Simulation summary

* Li₃La₂N₃ (space group R3̄m, rhombohedral): r²SCAN D_calc 5.36 g/cm^3, formation energy with respect to competing phases 36 meV per atom, E_coh 4.32 eV/atom
* V₃P₃N₈ (space group R3̄m, rhombohedral), treated as non-magnetic: GGA-PBE D_calc 4.83 g/cm^3, E_coh 5.36 eV/atom, total density of states (TDOS) at EF 0.34 per eV per atom
* LiHg₂Br₅ (space group Cm, monoclinic): r2SCAN+rVV10 D_calc 5.60 g/cm^3, formation energy with respect to competing phases 31 meV per atom, E_coh 2.12 eV/atom
* AgBr₂ (space group I4̄, tetragonal): r2SCAN+rVV10 D_calc 4.94 g/cm^3, E_coh 2.25 eV/atom
* KLi4Eu2P4 (space group Immm): r²SCAN D_calc 3.77 g/cm^3, formation energy with respect to competing phases 33 meV per atom, E_coh 3.24 eV/atom, total density of states (TDOS) at EF 0.61 per eV per atom
* Eu₂H₃Cl (space group P3̄m1, trigonal): r²SCAN D_calc 6.01 g/cm^3, formation energy with respect to competing phases 10 meV per atom, E_coh 3.33 eV/atom
* CuSCN (space group P63mc): r²SCAN D_calc 2.98 g/cm^3, formation energy with respect to competing phases 282 meV per atom, E_coh 4.68 eV/atom; vs observed: CuSCN (phase not stated): density = 2.8 g/cm³
* Rh₂GeS₃ (space group P2₁, monoclinic): GGA-PBE D_calc 6.46 g/cm^3, formation energy with respect to competing phases 28 meV per atom, E_coh 4.55 eV/atom, total density of states (TDOS) at EF 0.07 per eV per atom
* ordered Rb₀.₅K₀.₅NO₃ (space group R3m, rhombohedral): r²SCAN D_calc 2.53 g/cm^3, formation energy with respect to competing phases 5 meV per atom
* Ba₃Ru₂As₂F₄ (space group I4/mmm, tetragonal): r²SCAN D_calc 6.26 g/cm^3, formation energy with respect to competing phases -4 meV per atom, E_coh 5.20 eV/atom, total density of states (TDOS) at EF 0.12 per eV per atom
* palladium disulfide (space group C2/m, monoclinic): r2SCAN+rVV10 D_calc 5.12 g/cm^3, E_coh 3.83 eV/atom, total density of states (TDOS) at EF 0.01 per eV per atom; vs observed: PdS2 (Pbca): density = 4.75 g/cm³
* BaVS3 (space group Cmc21): r²SCAN D_calc 4.05 g/cm^3, E_coh 4.77 eV/atom; vs observed: BaVS3 (hexagonal, P63/mmc): density = 4.28 g/cm³ (X-ray diffraction)